Ag2Na2SSb4Se7 [Cm] by PW91 (remark: doubtful: it includes the strain energy of another functional's geometry) => ΔH_mix relative to Ag4Sb4Se7S (R3m) and Na4Sb4Se7S (R3m) 3.945 meV per atom
Na3AgSb4Se7S [Cm] by DFT (PBEsol) => ΔH_mix relative to Ag4Sb4Se7S (R3m) and Na4Sb4Se7S (R3m) 9.325 meV per atom